Simulation summary

| compound | symmetry | case | functional | remark | ionization energy [eV] |
|---|---|---|---|---|---|
| SrCaHgP2 | Cmc21 | (110) surface, 12.3 Å film | DFT-HSE06 | - | 3.38 |
| RhTeBr | - | nanosheet | DFT-PBEsol | - | 5.74 |
| monoclinic BaMoO4(001) surface | P2_1/m | 7.5-Å-thick slab | HISS+SOC | - | 7.60 |
| tetragonal K2MgH4(001) surface | I4/mmm | 13.4-Å-thick slab | PBEsol+D3 | - | 3.59 |
| CsGaP | Immm | (100) surface, 3.8 Å film | DFT-PBEsol | - | 3.54 |
| Tl2MnSnCl6 | R-3 | (11-20) surface, 11.1 Å film | DFT-HSE06 | not the ground state | 6.54 |
| monoclinic Sc2BiSbTe6 | Pm | nanosheet, 1 ML | HSE06+D3 | doubtful | 4.94 |
| LiSn3BiTe5 | - | (11-20) film, about 9 Å thick (on the ordered crystal's own axes) | DFT-r2SCAN | - | 4.62 |
| orthorhombic Rb2CoO3(110) surface | Cmce | 7.8-Å-thick slab | WC | not the ground state | 3.07 |
| trigonal AgInP2Se6 | P-31c | nanosheet, 4 ML | HISS | - | 6.39 |
| TlCu3Se2 | - | film with its surfaces parallel to the (100) planes, film thickness ~14 Å | optPBE-vdW | - | 4.09 |
| orthorhombic CaTiN2(100) surface | Pmmn | 3.6-Å-thick slab | mTASK | - | 2.86 |
| Cd2OS | I-42d | (110) surface, 3.9 Å film | vdW-DF3-opt1 | - | 6.07 |
| IrPTe | Pbca | (001) surface, 12.2 Å film | DFT-r2SCAN | - | 5.09 |
| monoclinic Hf2N2O(010) surface | P2_1/m | 5.1-Å-thick slab | r2SCAN+rVV10 | - | 4.10 |
| Ca2VO4 | Pbam | (010) surface, 4.6 Å film | r2SCAN+D3(BJ)-ATM | - | 2.83 |